Simulation summary

- pre-reactive complex for the oxidative addition reaction RhCl3 + HBr → RhHBrCl3 in the gas phase, S = 0: ωB97X-D3(BJ) length of the Br–H bond that is cleaved in the reaction 1.43 Å, MBO(Br–H) for the bond broken during the reaction 0.93, Rh–Br distance (bond formed in the reaction) 2.59 Å, Rh-Br MBO (bond formed on reaction) 0.45, Rh–H distance (bond formed in the reaction) 2.96 Å, Rh-H MBO (bond formed on reaction) 0.00
- α-Al2O3 [R-3c], Ge on Al's site next to N on O's site, charge -1, spin 1/2, about C1 symmetry: PBEsol on HSE06 geometries (remark: this charge is never the stable one) net unpaired spin on all aluminum atoms combined 0.04 electrons, net unpaired spin on all germanium atoms combined 0.39 electrons, net unpaired spin on all nitrogen atoms combined 0.10 electrons, net unpaired spin on all oxygen atoms combined 0.47 electrons
- monoclinic ZrO2 [P2_1/c], Sr_Zr-Al_Zr complex, q = -3: DFT-r2SCAN (remark: such values missed their lab check) initial-state O 1s core-level binding energy shift relative to the pristine crystal for an atom 4.4 Å from the defect center -0.86 eV
- tetragonal Nb4N3 [I4/mmm], vacancy-assisted Pd migration, Nb-site species + V_Nb pair, chemical-potential range cut off by elemental precipitation or spontaneous vacancies, stability against other compounds not imposed: RPBE on r2SCAN geometries (remark: the same calculation in r2SCAN missed its lab check; diffusion in real samples may be far faster) Q with thermal equilibrium vacancies (Nb-rich limit) 4.33 eV, Q with thermal equilibrium vacancies (N-rich limit) 2.96 eV